First-principles data

Compound  Case  Method  Remark  Quadrupole coupling C_Q of ¹⁷O [MHz]  Field-gradient asymmetry η
low-density a-InGaZnO4 (ρ = 5.53 g/cm³)  O atom (bonded to 1 In, 1 Ga and 1 Zn; 3.06 Å from the defect) at an O vacancy (charge +2; the missing O was bonded to 2 In and 1 Zn; nearest metals Zn at 2.8 Å, In at 2.9 Å, Zn at 3.2 Å, In at 3.3 Å and Ga at 3.6 Å)  r2SCAN  such values missed their lab check; a learned potential made the glass  5.12  0.33